DFT results

Q: What does DFT-r2SCAN give for monoclinic Ca2Ti3O8 in C2/m?
A: The volume is 12.3 Å³ per atom.

Q: What does DFT-HSE06 give for triclinic V2Si4O11 in P-1?
A: The volume is 11.7 Å³ per atom.